Simulation summary

AgAlP2Se6 (space group P-31c, No. 163), gap: G0W0, wavelength: 475, thickness: 500 by r2SCAN+rVV10 → calculated Kane energy at the minimum direct band gap 0.00 eV
Th2O3Se (space group P4/nmm, No. 129), gap: G0W0, wavelength: 589, thickness: 500 by r2SCAN+rVV10 → calculated Kane energy at the minimum direct band gap 0.00 eV